Computed values

When the (110) tetragonal Rh₅Pd surface [No. 123] (5.7 Å thick film) is calculated with optPBE-vdW (remark: doubtful), the density of states N(E) averaged over approximately EF ± 0.2 eV is 1.697 states/eV per atom.
When Zn substituting for Sn in L12 Ni3Sn [Pm-3m] (1 in 8) is calculated with LDA, the density of states N(E) averaged over approximately EF ± 0.4 eV is 1.047 states/eV per atom.